Crystal  Space group  System  Functional  Remark  avg. phonon-defect relaxation rate 1/τ_def (f = 0.5 THz) [ns⁻¹]  avg. phonon-defect relaxation rate 1/τ_def (f = 1 THz) [ns⁻¹]  avg. phonon-defect relaxation rate 1/τ_def (f = 1.5 THz) [ns⁻¹]  avg. phonon-defect relaxation rate 1/τ_def (f = 2 THz) [ns⁻¹]  avg. phonon-defect relaxation rate 1/τ_def (f = 3 THz) [ns⁻¹]  avg. phonon-defect relaxation rate 1/τ_def (f = 4 THz) [ns⁻¹]
ZnInGaO4  R3m  Be on Ga's site, ordered model, charge +1, no free-carrier scattering, 1e20 defects/cm³  HSE06 (partly with r²SCAN force constants) + T-matrix and Boltzmann transport  the same calculation in r2SCAN missed its lab check on dopants that give free carriers; the defect's scattering is probably a little low; the real, disordered material conducts heat much less well  0.030  0.48  3.3  42  71  76